DFT results

When hexagonal La2O2S (space group P-3m1) (+2.4% biaxial strain in the (11-20) plane, other dimensions held) is calculated with optB88-vdW (remark: doubtful: the differences between the cells may be largely numerical noise or rounding; without LO-TO splitting), the highest Γ-point phonon frequency is 394 1/cm. When MnLi₆Cl₈ (space group Fm-3m, cubic) is calculated with GGA-PBE, the theoretical band gap is 2.3 eV. We ran revPBE on cubic diamond (carbon) and found that its theoretical minimum vertical band gap is 5.663 eV. Experiment gives C (Fd-3m) a smallest direct gap of 7.3 eV (diamond). When strontium titanate (space group Amm2, orthorhombic) (uniaxial strain ε = +0.8% along [100]) is calculated with GGA-PBEsol, the wavenumber of the lowest-lying optical phonon at the Brillouin zone centre (negative if imaginary) is -107.8 1/cm and the directionally averaged long-wavelength refractive index is 2.507. Experiment gives unstrained SrTiO3 (Pm-3m) a refractive index of 2.49 (average index, visible). We ran r²SCAN on ReWS₄ (space group P-6m2, hexagonal) (remark: doubtful: it includes the strain energy of another functional's geometry) and found that its formation enthalpy is -0.6 eV atom⁻¹. When θ-Ga₂Cu (space group P4/mmm, tetragonal) is calculated with r²SCAN, the wavenumber of the lowest-lying optical phonon at the Brillouin zone centre (negative if imaginary) is 67.99 1/cm. We ran DFT-LDA on manganese aluminum boride MAB phase and found that its total magnetic moment per atom is 0.0 μ_B/atom. When tetragonal strontium stannate (space group I4/mcm, tetragonal) (-1.5% (100) biaxial strain) is calculated with rigid-ion Morse (force field), the total energy per atom referenced to zero strain is 5.977 meV/atom and the average in-plane stress (σxx + σyy)/2 (tensile > 0) is -4.883 GPa. We ran PET-MAD-S 1.6+D3(BJ) (machine-learned potential) on monoclinic indium monoselenide (space group C2/m, monoclinic) and found that its V/N is 27 A^3/atom. When bcc iron is calculated with RPBE, the average DOS within approximately ±0.2 eV of the Fermi level is 0.992 states/eV per atom, the ⟨vF⟩ is 3.781 10⁵ m/s, the spin polarisation in the vicinity of the Fermi level is 42.32 %, the VRH shear modulus G is 69.78 GPa, the Hill-averaged Young's modulus is 184.3 GPa and the elastic constant C11 is 244.7 GPa. Measurements on it find a shear modulus of 81.6 GPa (293 K, soft), a Young's modulus of 200 GPa (α) and a C11 of 237 GPa (α, single crystal). When Ti₅NbC₂N₂ (space group C2, monoclinic) (-1% (001) biaxial strain) is calculated with r²SCAN, the average DOS within approximately ±0.2 eV of the Fermi level is 0.571 states/eV per atom, the total energy per atom referenced to zero strain is 3.640 meV/atom and the average in-plane stress (σxx + σyy)/2 (tensile > 0) is -4.880 GPa. When a sheet of SnSiS2Se2 (+6% biaxial strain in its plane) is calculated with HSE06@PBE (remark: doubtful), the ionisation energy is 7.1 eV. When ordered SrTi₀.₅Zr₀.₅O₃ (space group P4/mmm, tetragonal) is calculated with GGA-PBEsol (remark: doubtful), the directionally averaged hole effective mass (harmonic mean) is 1.350 m₀. When Sn₃ZrS₄Se₄ (space group P3m1, trigonal) (+1.2% (0001) biaxial strain) is calculated with PBE+D3(BJ) (remark: doubtful: the gap is so narrow that the bands may be inverted), the directionally averaged hole effective mass (harmonic mean) is 0.271 m₀. We ran GGA-PBEsol on niobium and found that its theoretical density is 8.856 g/cm^3, its nearest-neighbor distance averaged over all atoms is 2.829 Å, its unit cell dimension a is 3.266 Å and its average of the 8 shortest interatomic distances from the Nb site is 2.829 Å. Experimentally, it has a density of 8.57 g/cm³ (at STP) and a = 3.301 Å (bcc, 298 K). We ran PBE+rVV10L on Sn₂NiCu (space group P-3m1, trigonal) and found that its average DOS within approximately ±0.2 eV of the Fermi level is 0.405 states/eV per atom and its ⟨vF⟩ is 8.397 10⁵ m/s. When ordered Cd₀.₂₅Hg₀.₂₅Zn₀.₅S (space group P1, triclinic) (P1 atomic arrangement with 58% mixed pairs) is calculated with PET-OMat-S (machine-learned potential), the formation enthalpy is -0.6 eV atom⁻¹. When Fe₄ZrY (space group F-43m, cubic) is calculated with GGA-PBEsol, the theoretical density is 7.674 g/cm^3, the nearest-neighbor distance averaged over all atoms is 2.628 Å, the unit cell dimension a is 7.042 Å and the average of the 16 shortest interatomic distances from the Zr site is 2.951 Å. We ran DFT-LDA on CuAu-ordered InGaSb2 (space group P-4m2) (+1% biaxial strain in the (001) plane, other dimensions held) and found that its total energy per atom referenced to zero strain is 1.563 meV/atom and its average in-plane stress (σxx + σyy)/2 (tensile > 0) is 1.096 GPa. When zinc-blende AlP (space group F-43m) is calculated with DFT-LDA, the V/N is 20 A^3/atom. When Ca7CoPb2O12 (space group C2) is calculated with PBE+U, the highest spin magnetic moment among all atomic sites is 2.650 Bohr magnetons. We ran DFT-LDA on ordered Sc₀.₅In₀.₂₅Al₀.₂₅N (space group Pmmm, orthorhombic) (under an applied pressure of 20 GPa) and found that its electron effective mass m* is 0.22 m₀. When YAlN2 (space group P3m1) (-2.4% biaxial strain in the (0001) plane) is calculated with HSE, the theoretical minimum vertical band gap is 3.609 eV. We ran PBE+U on CrSrBa₂O₅ (space group I4/mcm, tetragonal) and found that its unit cell dimension a is 7.241 Å and its cell length c is 11.77 Å. When a 2D sheet of BiSb₃Se₃Te₃ is calculated with GGA-PBE (remark: doubtful), the conduction band minimum below the vacuum level is 4.3 eV. We ran HSE03 on pyrite-type platinum diarsenide and found that its theoretical minimum vertical band gap is 1.191 eV. When iron palladium (space group Pm-3m, cubic) is calculated with GGA-PBEsol (remark: not the ground state), the V/N is 13 A^3/atom. We ran GGA-PBEsol on Al4P3As (space group I-42m) (+1% biaxial strain in the (001) plane) and found that its wavenumber of the lowest-lying optical phonon at the Brillouin zone centre (negative if imaginary) is 121.5 1/cm. When NbTiSr₂O₆ (space group P4/mmm, tetragonal) is calculated with MACE-MPA-0 (machine-learned potential), the wavenumber of the lowest-lying optical phonon at the Brillouin zone centre (negative if imaginary) is -71.09 1/cm. We ran GGA-PBEsol on Cd₃Pt₃Ge₂ (space group Pmm2, orthorhombic) (remark: doubtful) and found that its average DOS within approximately ±0.2 eV of the Fermi level is 0.304 states/eV per atom. We ran GGA-PBEsol on CrIn₂O₆ (space group P-31m, trigonal) (uniaxial strain ε = +3% along [0001]) and found that its total energy per atom referenced to zero strain is 5.711 meV/atom and its tension-positive uniaxial stress is 5.701 GPa. When Sr3ZrSn2O9 (space group Cmmm) (+2% biaxial strain in the (010) plane) is calculated with GGA-PBEsol, the average in-plane stress (σxx + σyy)/2 (tensile > 0) is 5.608 GPa.